Simulation summary

amorphous SiO₂ with 1.4 × 10¹⁴ free OH groups/cm², etch step (*O)2SiF2 + Cl2(g) → (*O)SiClF2 + *OCl (Cl2 breaking the Si-O back bond; once the site has reacted with 1 HF), cleavage of the 1.61 Å bond of the Si initially coordinated by F at 1.58 and 1.58 Å and O at 1.59 and 1.61 Å, cell area 1.45 nm² by r²SCAN+rVV10 (remark: one patch of a glass that a learned potential made; one site of one small amorphous model; other bonds change too; the surface is metastable, as it has a lower form) -> zero-point correction to the activation barrier (from the adsorbed state) -0.02 eV, zero-point correction to the transition-state energy (relative to the separated reactants) 0.00 eV, zero-point correction to the reaction energy (from the separated reactants to the product) 0.00 eV